DFT results

1. Cs3NaSe4 (Immm): B1WC computed energy gap 1.63 eV
2. ordered Cs₀.₅Rb₀.₅CaBi (P4mm): r²SCAN (remark: doubtful) reciprocal of the direction-averaged inverse hole effective mass 2.404 mₑ
3. UNi2Ge2 (I4/mmm): r²SCAN (remark: not the ground state) total magnetic moment per atom 0.66 μB per atom
4. Co₂Mg₃ (P-3m1): WC mean atomic volume 17.0 A^3/atom
5. UFeS3 (Cmcm): r²SCAN (remark: doubtful: it relaxed to a cell whose proportions differ from the given one's by over 8%) total magnetic moment per atom 1.20 μB per atom
6. In4AlPAs4 (Imm2): PBEsol θ_D from the mean sound velocity 268.1 K
7. CaGe₄O₉ (C2): MACE-MPA-0 (machine-learned potential) lowest zone-center optical phonon frequency (negative if imaginary) 100.1 1/cm
8. YCuTe₂ (P-3m1): r²SCAN bulk elastic modulus 57 GPa